formula, method, remark, result
NbAu₂/InGaP₂(001) metal-semiconductor junction, r²SCAN with HSE06 band edges, this method failed its lab check, barrier height ΦBn 0.76 eV; barrier height ΦBp 0.98 eV
orthorhombic BaZnF₄(110) grown on trigonal CaZn₂P₂(10-11), r²SCAN+rVV10, -, work of separation W_sep 0.89 J/m^2; shortest film–substrate distance 2.11 Å; interfacial dipole shift 0.06 eV
Hf₀.₇Mg₀.₃O₁.₇ on a 4H-SiC substrate, r²SCAN with hybrid band edges, a learned potential made the glass; this method failed a lab check: barrier for electrons, conduction band offset of Hf₀.₇Mg₀.₃O₁.₇ with respect to 4H-SiC 0.881 eV
1L-HfS₂ supported on Zn(0001), r²SCAN+rVV10 with HSE06 band edges, "this method failed a lab check: a barrier's change between two contacts, against spectra", barrier height ΦBn 0.279 eV; barrier height ΦBp 1.774 eV
"cubic CuBr(100) grown on cubic GaP(100), coincidence cell 2", HSE, not checked against measurements, valence band offset of CuBr with respect to GaP 0.59 eV; conduction band offset of CuBr with respect to GaP 0.55 eV
GaSb₀.₅₆₂₅P₀.₄₃₇₅/GaSb₀.₇₅As₀.₂₅ interface (substrate: InP(001)), HSE06 + SOC, -, conduction band offset of GaSb0.75As0.25 with respect to GaSb0.5625P0.4375 -0.096 eV; valence band offset of GaSb0.5625P0.4375 with respect to GaSb0.75As0.25 -0.272 eV; calculated band gap Eg of GaSb0.5625P0.4375 1.002 eV; calculated band gap Eg of GaSb0.75As0.25 0.634 eV
Cu(001) on PdCoO2(01−11) (delafossite structure), r²SCAN+rVV10, -, interfacial distance 1.33 Å
orthorhombic Pd₃B(010) grown on orthorhombic TaVO₅(100), r²SCAN+rVV10, this method failed a lab check: work of separation, work of separation W_sep 0.54 J/m^2
I41/amd Mo2N(001) on F-43m InAs(100), r²SCAN+rVV10, -, shortest film–substrate distance 2.62 Å; interfacial dipole shift -1.81 eV
1L-α-In₂Se₃ (tetrahedral In down) supported on Co(0001), r²SCAN+rVV10, the sheet didn't stay whole, rigid work of separation 2.124 J/m^2; interlayer distance 2.092 Å; contact work function 5.129 eV; change in E_vac after adding the 2D layer 0.133 eV
trigonal SiO₂(10-10) grown on cubic Ir(111), r²SCAN+rVV10, an idealized interface; this method failed its lab check, ion-relaxed inverse interfacial capacitance Ci⁻¹ -2.0 m²/F; static EOT adder with relaxed ions -0.7 Å
trigonal NiTe₂(0001) grown on tetragonal Sr₂TiO₄(001), r²SCAN+rVV10, this method failed a lab check: work of separation, work of separation W_sep 0.43 J/m^2
AuPb₂/6H-SiC(000-1) metal-semiconductor junction, r²SCAN, -, interface energy 1.71 J/m^2
Er/SiGe(110) metal-semiconductor junction, r²SCAN with HSE06 band edges, 4f levels left out, barrier height ΦBn 0.53 eV; barrier height ΦBp 0.50 eV
cubic RuAl(111)/tetragonal TlInTe₂(100) Schottky contact, r²SCAN+rVV10 with HSE06 band edges, this method failed a lab check: a barrier's change between two metals on one substrate, barrier height ΦBn 0.50 eV; barrier height ΦBp 0.42 eV
orthorhombic LaGaO₃(001) grown on cubic Si(110), r²SCAN+rVV10 with HSE06 band edges, -, valence band offset of LaGaO₃ with respect to Si -4.14 eV; conduction band offset of LaGaO₃ with respect to Si 0.25 eV